Task: estimate the PET-OMat-S (machine-learned potential) result for Ga2 Ni9 Zn1 (P4/mmm) (remark: without LO-TO splitting).
Answer: highest zone-center phonon frequency 275 cm⁻¹

Q: What does DFT-r2SCAN give for ordered Hg₀.₅Zn₀.₅S₀.₂₅Te₀.₇₅ (Pmmm)?
A: The density is 7.997 g/cm³, the mean distance to the nearest neighbour is 2.794 Å, the lattice constant a is 4.057 Å, the lattice constant b is 5.794 Å, the lattice constant c is 8.364 Å and the mean distance from the Zn site to its 6 nearest neighbours is 2.920 Å.

Task: estimate the DD-RSH-CAM result for I1 Ni1 O6 Rb1 (P312) (external pressure of 6 GPa).
Answer: computed smallest direct gap 4.893 eV and median energy of the optical transitions 8.952 eV

Task: estimate the TASK result for Al4 As7 B3 (Imm2).
Answer: mean electron effective mass 0.29 electron masses

Task: estimate the HSE06+D3 result for tetragonal BiOBr (P4/nmm) ((001)-plane biaxial strain: -4.5%, cell clamped out of plane).
Answer: computed band gap 3.5 eV
Experimentally, unstrained BiOBr (tetragonal matlockite, P4/nmm) has an optical gap of 2.64 eV.

Q: What does r2SCAN0 give for Mg2 O8 Sn5 Zn1 (P4mm)?
A: The computed smallest direct gap is 2.532 eV.

Task: estimate the GW (G0W0 from r2SCAN) result for Ag7 F31 Zr6 (R3̄) (ε_[112̄0] = -1%, uniaxial).
Answer: computed band gap 5.8 eV

Q: What does DFT-r2SCAN give for CuInSbTe4 (Imma)?
A: The density of states within about 0.4 eV of the Fermi level is 0.538 states/eV per atom, the shear modulus (Hill average) is 13.93 GPa, the Young's modulus (Hill average) is 38.26 GPa, the Poisson's ratio (Hill average) is 0.373, the longitudinal speed of sound in a polycrystal is 3.314 km/s and the transverse speed of sound in a polycrystal is 1.491 km/s.

Task: estimate the MACE-MPA-0 (machine-learned potential) result for Hf1 K2 O6 Ru1 (Fm3̄m).
Answer: formation energy -2.1 eV per atom

Q: What does DFT-PBEsol give for F6 Pd1 Tl2 (P3̄m1)?
A: The volume is 16 Å³ per atom.

Task: estimate the DFT-PBEsol result for Hf2 La1 Na1 O6 (R3).
Answer: shear modulus (Hill average) 70.21 GPa, Young's modulus (Hill average) 182.4 GPa, elastic constant C12 122.7 GPa, elastic constant C13 94.24 GPa and elastic constant C33 195.3 GPa

Q: What does DFT-PBEsol give for N3 Nb1 Sr2 (C2/c) (-1% equibiaxial strain in (001))?
A: The volume is 17 Å³ per atom.

Task: estimate the vdW-DF-C09 result for Ba4 S8 Sb1 Y1 (Cmmm).
Answer: computed smallest direct gap 0.323 eV

Q: What does TM give for Ni7 Re1 (Fm3̄m) (remark: doubtful)?
A: The volume is 11 Å³ per atom.

Q: What does MACE-MPA-0 (machine-learned potential) give for MnRuZn4 (Immm) (remark: not the ground state)?
A: The shear modulus (Hill average) is 64.35 GPa, the Young's modulus (Hill average) is 165.6 GPa, the Poisson's ratio (Hill average) is 0.287, the longitudinal speed of sound in a polycrystal is 5.110 km/s, the transverse speed of sound in a polycrystal is 2.795 km/s and the elastic Debye temperature is 384.7 K.

Q: What does PET-OMat-S (machine-learned potential) give for Co1 In3 Ni2 (P3̄m1)?
A: The bulk modulus is 113 GPa.

Task: estimate the optB88-vdW result for HfMo2N2 (Immm).
Answer: volume 12 Å³ per atom

Task: estimate the DFT-PBEsol result for Ag1 Au2 Cu1 In2 (P3m1).
Answer: formation energy 0.0 eV per atom

Q: What does TASK give for Cd3Hg2ZnTe6 (P3m1)?
A: The mean electron effective mass is 0.09 electron masses.

Task: estimate the DFT-PBEsol result for Cr3 Pd5 Pt2 (P4/mmm).
Answer: density 13.13 g/cm³, mean distance to the nearest neighbour 2.611 Å, lattice constant a 2.663 Å, lattice constant c 19.23 Å and mean distance from the Cr site to its 12 nearest neighbours 2.630 Å

Task: estimate the r2SCAN+D3(BJ) result for HfPt2Se4Te2 (Cm).
Answer: formation energy -0.7 eV per atom

Task: estimate the HSE06+D3(BJ) result for C₃H₅AuClN (P2₁/m) (external pressure of 1 GPa).
Answer: computed smallest direct gap 4.624 eV

Task: estimate the rev-vdW-DF2 result for C26H10F4S4 (P21/c) (at 2 GPa) (remark: doubtful: the cell isn't fully relaxed).
Answer: mean electron effective mass 3.55 electron masses

Q: What does DFT-r2SCAN give for Co2 La2 Li1 Mg1 Si4 (C222) (remark: doubtful: the run may have ended in a false, metastable or unconverged electronic or spin state)?
A: The density of states within about 0.2 eV of the Fermi level is 0.380 states/eV per atom, the spin polarisation near the Fermi level is -27.62 % and the largest spin moment on one atom is 1.715 μB.

Task: estimate the PET-OMat-S (machine-learned potential) result for Ag2 Al1 Sc4 Tl1 (R3̄m).
Answer: volume 21 Å³ per atom

Q: What does PET-OMat-S (machine-learned potential) give for Au1 Cs2 Sb1 (Cmcm)?
A: The formation energy is -0.5 eV per atom.

Task: estimate the SG4 result for LaGa2 (P6/mmm) (-2% uniaxial strain along [1-100]).
Answer: computed band gap 0.0 eV
In experiments on unstrained LaGa2 (P6/mmm), the band gap is 0 eV (a metal, no gap).

Task: estimate the SevenNet-0 (machine-learned potential) result for Al2 Mg1 Si1 Zn1 (I4mm) (ε_[110] = +2%, uniaxial).
Answer: volume 18 Å³ per atom

Q: What does PBEsol+SOC give for Au2 Ge2 Sm1 (I4/mmm)?
A: The density of states within about 0.2 eV of the Fermi level is 2.114 states/eV per atom, the largest spin moment on one atom is 5.397 μB and the largest orbital moment on one atom, in size is 2.018 μB.

Task: estimate the rev-vdW-DF2 result for In1 Sb3 Te6 (R3̄m) (R3̄m-type order, 0% pairs of dissimilar atoms).
Answer: volume 32 Å³ per atom

Task: estimate the SevenNet-0 (machine-learned potential) result for ordered Sr₀.₅Ca₀.₅Cd₂Al₂N₄ (P1).
Answer: bulk modulus 103 GPa

Q: What does rigid-ion Morse (force field) give for geikielite (MgTiO3) (R-3) (-1.5% uniaxial strain along [0001])?
A: The energy relative to the unstrained cell is 1.795 meV/atom and the uniaxial stress, positive in tension is -3.617 GPa.